r2SCAN run on Ce3Li4Se8U (space group R-3m) finished: magnetisation μ_0M = 0.17 T
r2SCAN run on CoIrMnSn (space group F-43m) finished: magnitude of the Mn spin magnetic moment with spin-orbit coupling = 3.67 μB, magnitude of the Co spin magnetic moment with spin-orbit coupling = 1.48 μB, magnitude of the Ir spin magnetic moment with spin-orbit coupling = 0.18 μB, total spin magnetic moment with spin-orbit coupling = 5.11 μB per formula unit
HSE06 run on I2S3U2 (space group C2/m) finished: calculated smallest direct gap = 1.47 eV
r2SCAN run on O12Pu4Sr (space group C2/m) finished: m_h* along b = 1.7 m0, out-of-plane hole effective mass (⊥ ab) = 7.7 m0